Calculations on an O atom (bonded to 3 In; 2.44 Å from the defect) at an O vacancy holding two H (charge 0; as two H on metals; the missing O was bonded to 3 In and 1 Ga; nearest metals Ga at 2.1 Å, In at 2.2 Å, In at 2.2 Å, In at 2.3 Å and In at 3.6 Å) in amorphous oxide of In and Ga in the atomic ratio 3:1 with HSE06 on r2SCAN geometries (remark: such values missed their lab check; a learned potential made the glass) yield a NQCC C_Q for ¹⁷O of 3.73 MHz.
Calculations on an O atom (bonded to 4 In; 2.38 Å from the defect) at an O vacancy with one H 2.6 Å away (charge -1; as H on metal; the missing O was bonded to 3 In; the metals nearest to the vacant site are In at 1.7 Å, In at 1.8 Å, In at 2.3 Å, In at 3.1 Å and Ga at 3.4 Å) in amorphous indium gallium zinc oxide with an atomic ratio of In:Ga:Zn = 2:1:1 with LAK on r2SCAN geometries (remark: such values missed their lab check; a learned potential made the glass; it may ionize in a larger cell; metals trap two of the electrons, and in HSE06 such forms are almost never as stable as charge +1; the sign means little, as η is near 1) yield a NQCC C_Q for ¹⁷O of 1.99 MHz.
With LAK on r2SCAN geometries, we obtain for an O atom (bonded to 2 In, 1 Ga and 1 Zn at 1.87 to 2.18 Å) in amorphous In-Ga-Zn oxide (In:Ga:Zn = 10:1:1) (defect-free, quenched sample 5) (remark: such values missed their lab check; a learned potential made the glass) a NQCC C_Q for ¹⁷O of 2.96 MHz.
Calculations on an O atom (bonded to 3 In; 2.67 Å from the defect) at an O vacancy holding one H (charge +1; as H on metal; the missing O was bonded to 2 In, 1 Ga and 1 Zn; nearest metals Ga at 1.9 Å, In at 2.3 Å, Zn at 2.5 Å, In at 2.7 Å and In at 3.9 Å) in amorphous indium gallium zinc oxide with an atomic ratio of In:Ga:Zn = 4:1:1 with DFT-r2SCAN (remark: such values missed their lab check; a learned potential made the glass) yield a NQCC C_Q for ¹⁷O of 5.29 MHz and a quadrupole asymmetry parameter η of 0.30.
With HSE06 on r2SCAN geometries, we obtain for an O atom (neighbours Ga at 1.90 Å (which has 3 O), Ga at 1.91 Å (5 O), In at 2.14 Å (6 O); 2.98 Å from the defect) at an O vacancy holding one H (charge -1; as H on metal; the missing O was bonded to 3 Ga; nearest metals Ga at 1.9 Å, Ga at 2.2 Å, Ga at 2.5 Å, Ga at 2.5 Å and Ga at 2.9 Å) in amorphous oxide of In and Ga in the atomic ratio 1:2 (remark: such values missed their lab check; a learned potential made the glass; metals trap two of the electrons, and in HSE06 such forms are almost never as stable as charge +1; includes a lasting rearrangement of the glass) a NQCC C_Q for ¹⁷O of 5.81 MHz and a quadrupole asymmetry parameter η of 0.28.
With DFT-r2SCAN, we obtain for an O atom (bonded to 2 Ga and 1 Zn; 2.53 Å from the defect) at an O vacancy (charge +2; the missing O was bonded to 3 Ga; nearest metals Ga at 2.7 Å, Ga at 2.7 Å, Ga at 3.3 Å, Zn at 3.3 Å and Ga at 3.3 Å) in amorphous oxide of Ga and Zn in the atomic ratio 2:1 (remark: such values missed their lab check; a learned potential made the glass) a NQCC C_Q for ¹⁷O of 3.98 MHz and a quadrupole asymmetry parameter η of 0.86.
With r2SCAN with semicore states, we obtain for an O atom (bonded to 3 In at 2.00 to 2.12 Å) in amorphous In2O3 (defect-free, quenched sample 5) (remark: such values missed their lab check; a learned potential made the glass) a NQCC C_Q for ¹⁷O of 5.78 MHz.
With r2SCAN with semicore states, we obtain for an O atom (bonded to 1 In, 2 Ga and 1 Zn at 1.85 to 2.33 Å) in amorphous In-Ga-Zn oxide (In:Ga:Zn = 1:2:1) (defect-free, quenched sample 6) (remark: such values missed their lab check; a learned potential made the glass) a NQCC C_Q for ¹⁷O of 4.03 MHz.